crystal  space group  case  method  remark  result
monoclinic hafnia  -  Br substituting for O (Br_O), O site, CN = 3 (Hf), d_avg = 2.08 Å, M = 0 μB (q = +5), 1 μB (q = +4)  DD-r²SCAN  it has rearranged away from the named sites; a lower electronic state was found; one charge is never the lowest (negative U); an unsure charge correction; the host also self-traps holes; such barriers missed their lab check, and real ones can be far lower  classical barrier to hole trapping by the defect in charge state +4, from configuration-coordinate curves 0.35 eV; Marcus barrier height for hole trapping at the defect with charge +4 0.28 eV
beta-silicon nitride  P63/m  C interstitial defect (C_i), net magnetization 1 μB (q = +1), 2 μB (q = 0), metastable geometry for q = 0  HISS  one vibration describes it poorly; from an extrapolated curve; such barriers missed their lab check, and real ones can be far lower  ΔEb for electron capture, q = +1 (classical, from potential energy curves along the configuration coordinate) 0.01 eV
α-gallium(III) nitride  -  Ge-H pair (Ge_Ga–H_i), net magnetization 0 μB (q = +2), 1 μB (q = +1), metastable geometry for q = +2  DD-r²SCAN  one charge is never the lowest (negative U); the pair isn't bound at some charges; such barriers missed their lab check, and real ones can be far lower  classical barrier to hole trapping by the defect in charge state +1, from configuration-coordinate curves 0.62 eV